Calculated properties

DFT-LDA gives the (001) surface plane of FeB-type BMn (#62) (film thickness 8.1 Å) a workfunction of 5.11 eV.
DFT (PBEsol) predicts that the (100) surface plane of tetragonal Bi$_2$Pt (#139) (film thickness 8.5 Å) has an average nearest-neighbor distance of 2.843 Å, a film thickness (nucleus to nucleus) of 6.633 Å and a closest atom–atom distance of 2.710 Å.